DFT results

Within ωB97M-V//ωB97X-D3(BJ), the gas-phase dissociative ionization e⁻ + TiCp2Me2 → TiCpMe2⁺ + Cp + 2 e⁻ (remark: not checked against measurements) is found to have a thermochemical threshold energy at 0 K of 9.83 eV.
The reaction [CO2]H* + RuO4 → [CO2]ORuO2(OH)* at a full inhibitor layer of HCOOH (bound by HCOOH + OH* → CHO2* + H2O; 1.4 per nm²) on methylated amorphous SiO<sub>2</sub> as a model for SiOCH, with 2.8 Si–CH<sub>3</sub> nm⁻² and 1.4 OH nm⁻² (A = 1.45 nm², P = 10 Pa) was studied in transition-state theory on ωB97M-V//r2SCAN+rVV10 (remark: not checked against measurements; one patch of a glass that a learned potential made; the slab may have a lower form; with estimated vibrations), where its log10 of the net rate per site in s⁻¹, ignoring competing reactions (150 °C) equals -6.8, its log10 of the net rate per site in s⁻¹, ignoring competing reactions (250 °C) equals -5.5 and its log10 of the net rate per site in s⁻¹, ignoring competing reactions (350 °C) equals -4.5.